DFT results

* CuMgP(11-20) slab (P6₃mc), slab thickness = 9.9 Å: HSE12s (remark: doubtful: it includes the strain energy of another functional's geometry) surface formation energy 0.6 J/m2
* ZrB12 (Fm-3m), (001) surface, 7.4 Å film: PET-OMat-S (machine-learned potential) surface formation energy 3.5 J/m2
* GaRu₃Ti₂(101) slab (P4/mmm), slab thickness = 11.5 Å: optPBE-vdW (remark: doubtful: it includes the strain energy of another functional's geometry) surface formation energy 2.7 J/m2
* MgMnZn6 (Amm2), (010) surface, 4.1 Å film: PET-OMat-S (machine-learned potential) surface formation energy 0.9 J/m2
* Al₃Cu₂Ag₃(11-20) slab (P3m1), slab thickness = 5.7 Å: DFT-LDA (remark: doubtful: it includes the strain energy of another functional's geometry) surface formation energy 1.4 J/m2
* monoclinic germanium dioxide(001) slab (P2₁/c), slab thickness = 9.6 Å: DFT (PBEsol) surface formation energy 1.3 J/m2
* SrZnOTe (Cmc21), (100) surface, 6.4 Å film: DFT (PBEsol) surface formation energy 0.5 J/m2
* Pt₅Cr(101) slab (P4/mmm), slab thickness = 10.6 Å: DFT (r2SCAN) surface formation energy 1.9 J/m2